First-principles data

Zn4SeS3 (P-43m), S 2p core level, reference: 2H-TaS2, in space group 194 by r2SCAN -> core-level-to-VBM binding energy difference 161.09 eV, BE shift 0.28 eV, initial-state BE shift -0.45 eV, final-state contribution to the core-level shift 0.73 eV
wurtz-stannite Ag2CdS4Si, Ag 3d5/2 core-level photoemission by HSE06 -> core-level-to-VBM binding energy difference 365.02 eV
O6Sc3Y (Ia-3, cubic), Sc 2p core-level photoemission, reference: scandium, in space group 194 by r2SCAN -> core-level-to-VBM binding energy difference 398.59 eV, BE shift 0.29 eV, initial-state BE shift -2.36 eV, final-state contribution to the core-level shift 2.66 eV
stannite Cu2GeHgS4, S 2p core-level photoemission, reference: 2H-TaS2, in space group 194 by r2SCAN -> core-level-to-VBM binding energy difference 162.16 eV, BE shift 1.35 eV, initial-state BE shift 1.09 eV, final-state contribution to the core-level shift 0.25 eV
Cu4FeGe2S7 (C2, monoclinic), S 2p core-level photoemission, reference: 2H-TaS2, in space group 194 by r2SCAN -> core-level-to-VBM binding energy difference 162.24 eV, BE shift 1.43 eV, initial-state BE shift 1.08 eV, final-state contribution to the core-level shift 0.35 eV
Cu2O3Sr (Cmmm, orthorhombic), O 1s core-level photoemission by HSE06 -> core-level-to-VBM binding energy difference 527.07 eV
AgAlHg2Se4 (I-42m, tetragonal), Ag 3d core-level photoemission, reference: silver, in space group 225 by r2SCAN -> core-level-to-VBM binding energy difference 367.20 eV, BE shift -1.10 eV, initial-state BE shift -1.96 eV, final-state contribution to the core-level shift 0.86 eV
zircon-type gadolinium vanadate, O 1s core-level photoemission by HSE06 -> core-level-to-VBM binding energy difference 526.33 eV
kusachiite (copper bismuth oxide), Bi 4f7/2 core-level photoemission by HSE06 -> core-level-to-VBM binding energy difference 155.67 eV
GaIn3Sb4 (P-43m, cubic), Ga 2p3/2 core-level photoemission by HSE06 -> core-level-to-VBM binding energy difference 1113.95 eV
fergusonite lanthanum niobate, La 3d5/2 core-level photoemission by HSE06 -> core-level-to-VBM binding energy difference 827.07 eV
GeHf3O8 (I-42m, tetragonal), Hf 4f core-level photoemission, reference: hafnium, in space group 194 by r2SCAN -> core-level-to-VBM binding energy difference 14.39 eV, BE shift 0.19 eV, initial-state BE shift -1.74 eV, final-state contribution to the core-level shift 1.92 eV
CaAl12O19 (P63/mmc), Ca 2p core level, reference: calcium, in space group 225 by r2SCAN -> core-level-to-VBM binding energy difference 345.42 eV, BE shift -0.78 eV, initial-state BE shift -3.42 eV, final-state contribution to the core-level shift 2.64 eV
gallium vanadate (GaVO4) (Cmcm, orthorhombic), O 1s core-level photoemission by HSE06 -> core-level-to-VBM binding energy difference 526.74 eV
Cu3O16P4Sr3 (P2_1/c, monoclinic), Sr 3d5/2 core-level photoemission by HSE06 -> core-level-to-VBM binding energy difference 129.86 eV
magnesium aluminate spinel (Fd-3m, cubic), O 1s core-level photoemission by HSE06 -> core-level-to-VBM binding energy difference 526.84 eV
Ga4Sb3As (P-43m), Ga 2p3/2 core level by HSE06 -> core-level-to-VBM binding energy difference 1113.93 eV
anatase titanium dioxide, O 1s core-level photoemission by HSE06 -> core-level-to-VBM binding energy difference 526.25 eV
Cu2ZnSnS4 (Pmn21), S 2p3/2 core level by HSE06 -> core-level-to-VBM binding energy difference 161.38 eV
hexagonal GeSb4Te7 (P-3m1), Te 3d core level, reference: NiTe2, in space group 164 by r2SCAN -> core-level-to-VBM binding energy difference 572.61 eV, BE shift -0.01 eV, initial-state BE shift -0.27 eV, final-state contribution to the core-level shift 0.26 eV
tetragonal YOF (P4/nmm), F 1s core level by HSE06 -> core-level-to-VBM binding energy difference 681.71 eV
Ti3SnO8 (Immm), O 1s core level, reference: IrO2, in space group 136 by r2SCAN -> core-level-to-VBM binding energy difference 528.13 eV, BE shift -1.87 eV, initial-state BE shift -3.00 eV, final-state contribution to the core-level shift 1.13 eV
Ga7InN8 (Cm, monoclinic), N 1s core-level photoemission by HSE06 -> core-level-to-VBM binding energy difference 394.65 eV
bismuth oxytelluride (Bi2O2Te) (I4/mmm, tetragonal), Te 3d5/2 core-level photoemission by HSE06 -> core-level-to-VBM binding energy difference 568.63 eV